First-principles data

r2SCAN run on beryllium interstitial in amorphous Ti₄₇N₃₃O₂₀, relaxed from the largest voids, site-averaged (remark: a learned potential made the glass) finished: magnetic moment on Be at the transition state for the lowest-energy-barrier hop = 0 Bohr magnetons, closest-atom distance from Be at the transition state of the lowest-barrier diffusion hop = 1.60 angstrom
r2SCAN run on hafnium metal (P6₃/mmc, No. 194), vacancy-mediated migration of Be, substitutional on the Hf site, paired with V_Hf finished: m_Be at the TS = 0 Bohr magnetons, defect relaxation volume in the saddle-point configuration = -15.3 Å3, nearest beryllium-hafnium distance at the transition state = 2.64 angstrom